Computed values

Hg₃CdTe₄ [P-43m], interstitial hydrogen by the study of a defect (r2SCAN+rVV10, against HSE06's band edges) => defect formation enthalpy at mid-gap E_F under the growth conditions most favourable to the defect 1.46 eV